Calculated properties

[PET-OMAD-S+D3(BJ) (machine-learned potential)] TeSe5 (C2, #5), ordered C2 structure with 17% unlike-atom pairs: E − E(C2 order, 33% unlike pairs) = 1.347 meV atom⁻¹